Q: What does r²SCAN give for Al₅Pd₄Mn [P4/mmm]?
A: The E_f is -0.77 eV per atom.

Task: estimate the r2SCAN+SOC result for Sn₂Pt₄YCa [P6̄m2] (remark: doubtful: it includes the strain energy of another functional's geometry).
Answer: E_f -0.92 eV per atom

Task: estimate the r2SCAN+rVV10 result for ScIrO4 [P21/c].
Answer: E_f -2.09 eV per atom

Task: estimate the rVV10 result for an atomically thin sheet of TiNb₂Se₆ [C2/m] (1-layer slab).
Answer: E_f -0.77 eV per atom

Task: estimate the rVV10 result for PtSnTiSe₆ [P312].
Answer: E_f -0.51 eV per atom

Q: What does LDA give for Lu₄Te₃S₄ [C2/m] (remark: doubtful: it includes the strain energy of another functional's geometry)?
A: The E_f is -1.68 eV per atom.

Q: What does r²SCAN give for AuScBaTe₃ [P2₁/m]?
A: The E_f is -1.33 eV per atom.

Q: What does r²SCAN give for InSrP [P4/nmm]?
A: The E_f is -0.88 eV per atom.

Q: What does HSE give for BiScCa₂O₆ [P2₁/c]?
A: The E_f is -2.50 eV per atom.

Task: estimate the GGA-PBEsol result for Cu₃Au₂ [I4/mmm].
Answer: E_f -0.04 eV per atom

Task: estimate the HSE result for Co₅Ru₄ [I4/mmm] (remark: doubtful).
Answer: E_f 0.08 eV per atom

Task: estimate the PET-MAD-S 1.6 (machine-learned potential) result for RuV₃ [Cmcm].
Answer: E_f -0.31 eV per atom

Task: estimate the r²SCAN result for CoFeVTi [F4̄3m].
Answer: E_f -0.18 eV per atom

Task: estimate the PET-OMat-S (machine-learned potential) result for Y2CoIn [Cmcm].
Answer: E_f -0.30 eV per atom

Q: What does r2SCAN+D4 give for ordered CdSiAs₁.₅P₀.₅ [C2] (remark: doubtful: it includes the strain energy of another functional's geometry)?
A: The E_f is -0.21 eV per atom.

Q: What does WC give for Ti₄ZrHfN₆ [Cm]?
A: The E_f is -2.13 eV per atom.